Calculations on Hf2NbIn in P4/mmm with vdW-DF-cx (remark: doubtful) yield an avg. Fermi velocity v$_{F}$ of 3.774 10⁵ m/s.
With PBEsol, we obtain for MnFeAl3 in Cmcm a density of electronic states g(E) within roughly 0.4 eV on either side of the Fermi level of 0.810 states/eV per atom, a spin polarisation of the electronic states near the Fermi level of -62.68 %, an arithmetic mean of the Voigt and Reuss shear moduli of 68.50 GPa, a Young's modulus (Voigt–Reuss–Hill average) of 179.3 GPa, a highest Γ-point phonon frequency of the simulation cell of 399.0 cm^-1 and a highest spin magnetic moment among all atomic sites of 1.339 μB.
With MACE-MPA-0 (machine-learned potential), we obtain for Sn$_{4}$GeSe$_{5}$ in R$\bar{3}$m a V/N of 26.6 A^3/atom.
With rVV10, we obtain for CO$_{2}$ in R$\bar{3}$c (at 3 GPa) a theoretical band gap of 6.51 eV.
With SG4, we obtain for HgPtTi in P4/nmm (on the lattice of TiPtAu) a theoretical band gap of 0.00 eV.
With HSE12s+SOC, we obtain for Na$_{2}$Cs$_{2}$OAt$_{2}$ in I4/mmm a V/N of 37.5 A^3/atom.
With r²SCAN, we obtain for Fe$_{3}$WSi$_{2}$ in P4/mmm (+0.75% uniaxial strain along [100]) a lattice parameter c of 8.951 Å, a volumetric mass density of 10.17 g/cm³, an average distance from each atom to its closest neighbor of 2.386 Å, a distance from iron to the closest atom in its first coordination shell of 2.329 Å, a longest Fe–neighbour distance in the first coordination sphere of 2.738 Å and a strain averaged over the two transverse directions of -0.181 %.
With WC, we obtain for ZnCuPt$_{2}$ in Pmm2 (remark: doubtful: it includes the strain energy of another functional's geometry) a formation enthalpy of -0.28 eV/atom.